Computed values

ordered Al$_{1.5}$Ga$_{0.5}$YN$_3$ (#187) / SCAN / electron effective mass 0.22 m_e
In$_2$S$_4$Sr (#97) / r2SCAN+D3(BJ)-ATM / electron effective mass 0.30 m_e